First-principles data

* Ag$_{8}$Cu in P$\bar{3}$1m, #162, (0001)-oriented surface, 6.9 Å film: DFT (LDA) (remark: doubtful) density of states within about 0.2 eV of the Fermi energy 0.266 states/eV per atom